{"formula": "Si(100)-(2×1) surface made up of H–Si–Si–NH₂ dimers with all NH₂ groups on one side of the row", "case": "gain peak (mostly the bend of NH bonded to two Si) in the infrared difference spectrum (after less before, reacting groups only, field normal to the surface, 20 cm-1 line width) of the step N-H* + SiMe3(NMe2) → N-SiMe3* + HNMe2, lateral cell size 1.2 nm²", "xc": "r2SCAN+rVV10", "remark": "not checked against measurements; this method's intensities are noisy on Si and Ge, and weak ones by twofold or more; the product may have lower forms", "height-matched single-line IR intensity gained per simulation cell [km/mol]": 41}